{"compound": "tetragonal Zr4N2O5", "space_group": "I4cm, #108", "system": "(110) in-plane biaxial strain of +2%", "method": "r²SCAN", "lattice constant a [Å]": 10.24, "lattice constant c [Å]": 10.29, "density [g/cm³]": 5.830, "mean distance to the nearest neighbour [Å]": 2.168, "shortest distance from O to its first shell of neighbours [Å]": 2.148, "longest distance from O to its first shell of neighbours [Å]": 2.341}
{"compound": "Cl", "space_group": "Cmce", "method": "r²SCAN+D3(BJ)", "calculated band gap [eV]": 2.7}
{"compound": "MnC18N5H16O4", "space_group": "P-1", "system": "+4.5% uniaxial strain along [001], other dimensions held", "method": "HSE06", "largest spin moment on one atom [μB]": 3.435}
{"compound": "AuAlSe2", "space_group": "I-42d", "method": "PET-MAD-S 1.6 (machine-learned potential)", "volume [Å³/atom]": 24}